DFT results

Pt2CuGa in I4/mmm, No. 139 / r2SCAN+SOC / calculated band-gap energy 0.00 eV
RuNi4 in I4/m, No. 87 / BLYP / calculated band-gap energy 0.00 eV
monoclinic Na3ScF6, (001) surface, d_slab = 16.2 Å / r2SCAN+D3(BJ) / calculated band-gap energy 7.29 eV
BeH2 in I-42d, No. 122, (110) surface, d_slab = 13.9 Å / DFT-HSE06 / calculated band-gap energy 5.32 eV
Ti6WIr5 in Cmmm, No. 65, (010) surface, d_slab = 19.3 Å / DFT-PBEsol / calculated band-gap energy 0.00 eV
HgZnS2 in Pmn21, No. 31, (110) surface, d_slab = 10.6 Å / DFT-HSE06 / calculated band-gap energy 1.76 eV
NaLi3Be4Sb4 in I4mm, No. 107 / DD-RSH-CAM / calculated band-gap energy 1.14 eV
Sr2SnSb2 in P4/mbm, No. 127, (100) surface, d_slab = 16.4 Å / DFT-HSE06 / calculated band-gap energy 0.00 eV
Ag2In2Se3S in Pc / DFT-PBEsol (remark: doubtful: the gap is so narrow that the bands may be crossed or inverted) / calculated band-gap energy 0.10 eV
Pd5CuGa6 in Cmmm, No. 65 / HISS / calculated band-gap energy 0.00 eV
Ti2TaGe6 in C222 / DFT-PBEsol / calculated band-gap energy 0.00 eV
Hf4InC2Sb, slab cut parallel to the (11-20) plane, thickness ≈ 8 Å, indices referred to the ordered cell, As substituted for the outermost Sb / DFT-r2SCAN / calculated band-gap energy 0.00 eV
Cs2Pb2STe2 in C2/m, (010) surface, 13.1 Å film / GAM / calculated band-gap energy 0.98 eV
HfZr2N3 in P21/m, No. 11 / rev-vdW-DF2 / calculated band-gap energy 0.00 eV
BeTl2GeTe4 in I-42m, No. 121 / r2SCAN+SOC / calculated band-gap energy 0.54 eV
CsAg3Se2 in C2/m, (100) surface, 15.2 Å film / DFT-HSE06 / calculated band-gap energy 0.92 eV